r2SCAN+rVV10 run on a single Ru adatom at a B step (with a triangular microfacet) of fcc Co(111) (remark: this method missed its lab check on barriers) finished: hopping barrier on the upper terrace = 0.058 eV, hopping barrier along the step's foot = 0.411 eV, barrier for descending the step by a hop, from its upper edge = 1.107 eV, Ehrlich-Schwoebel barrier by a hop (descent saddle less terrace saddle) = 1.154 eV, barrier for descending the step by exchange, from its upper edge = 0.155 eV, Ehrlich-Schwoebel barrier by exchange (descent saddle less terrace saddle) = 0.202 eV
optB88-vdW//r2SCAN+rVV10 run on clean W(110) surface, reaction Mo(NMe2)4 → Mo(NMe2)3* + NMe2* (Mo(NMe2)4 = tetrakis(dimethylamido)molybdenum), 1.13 nm² cell (remark: r2SCAN+rVV10 missed its lab check on barriers; a higher saddle may lie on the way; other bonds change too) finished: transition-state energy (relative to the separated reactants) = -4.17 eV
CCSD(T)//ωB97X-D3(BJ) run on electron ionization of gaseous BF(NH2)2 with neutral loss of BF(NH2) to leave NH2⁺ and 2 free electrons (remark: not checked against measurements) finished: thermochemical threshold energy at 0 K = 16.67 eV
PBEsol + harmonic transition-state theory on rescaled r2SCAN geometries and vibrations run on AlSc (space group Pm-3m), diffusion of interstitial oxygen, under 1 bar of O2, as if the solution stayed dilute and no compound formed (remark: not checked against measurements; beyond the dilute limit, so only a formal value) finished: log10 of the permeability in atoms/(m s) (100 °C) = 52.7, log10 of the permeability in atoms/(m s) (400 °C) = 37.3, log10 of the permeability in atoms/(m s) (800 °C) = 30.2